Calculated properties

Ta₃AsTe₃ (space group P6₃/m) was studied in r2SCAN, where its magnetic moment per atom equals 0.00 μB/atom. ThBi (space group Cmcm) was studied in r2SCAN, where its magnetic moment per atom equals 0.42 μB/atom. Within PBEsol, Zr₂SnB₂ (space group P-6m2) is found to have a magnetic moment per atom of 0.00 μB/atom. Within r2SCAN, AcPdH3 (space group Pm-3m) is found to have a magnetic moment per atom of 0.00 μB/atom. Within PBE, HgIn (space group P4/mmm) is found to have a magnetic moment per atom of 0.00 μB/atom. Within r²SCAN+rVV10, K₂GaSb₂ (space group Pnma) is found to have a magnetic moment per atom of 0.00 μB/atom. Within r2SCAN, Y₂TiAl₃ (space group R-3m) is found to have a magnetic moment per atom of 0.00 μB/atom. Within r2SCAN, FeRh3 (space group Cmmm) is found to have a magnetic moment per atom of 0.00 μB/atom. TiTa₅AuGe (space group Pmm2) was studied in r2SCAN, where its magnetic moment per atom equals 0.00 μB/atom. zinc antimonite (space group I222) was studied in r²SCAN+rVV10, where its magnetic moment per atom equals 0.00 μB/atom. Within r2SCAN, ScRhPd₂H₂ (space group I-4m2) is found to have a magnetic moment per atom of 0.00 μB/atom. Within r2SCAN, AlB₃ (space group R-3m) is found to have a magnetic moment per atom of 0.00 μB/atom. Within r²SCAN+rVV10, MgTeSe (space group P2₁3) is found to have a magnetic moment per atom of 0.00 μB/atom. Within r2SCAN, Nb₂RuH₂ (space group I4/mmm) is found to have a magnetic moment per atom of 0.00 μB/atom. Within r²SCAN+rVV10, Cu₃AuTiSe₄ (space group P-43m) is found to have a magnetic moment per atom of 0.00 μB/atom. MgPtAl (space group F-43m) was studied in r2SCAN, where its magnetic moment per atom equals 0.00 μB/atom. Pb₃GeO₅ (space group P2₁) was studied in r2SCAN, where its magnetic moment per atom equals 0.00 μB/atom. Within r²SCAN+rVV10, KTaF6 (space group P42/mcm) is found to have a magnetic moment per atom of 0.00 μB/atom. Cs4PtH4 (space group I4/mmm) was studied in r²SCAN+rVV10, where its magnetic moment per atom equals 0.00 μB/atom. BaNb₆O₁₆ (space group Amm2) was studied in r2SCAN, where its magnetic moment per atom equals 0.00 μB/atom. YBiCu2S4 (space group P3m1) was studied in PBEsol, where its magnetic moment per atom equals 0.00 μB/atom. Within r2SCAN, Nd₃NbO₇ (space group Cmc2₁) (remark: 4f moments left out) is found to have a magnetic moment per atom of 0.00 μB/atom. Within r2SCAN, Li2Tl2SiS4 (space group C222) is found to have a magnetic moment per atom of 0.00 μB/atom. ordered In₀.₅Ga₀.₅Se (space group P6₃mc) was studied in r²SCAN+rVV10, where its magnetic moment per atom equals 0.00 μB/atom.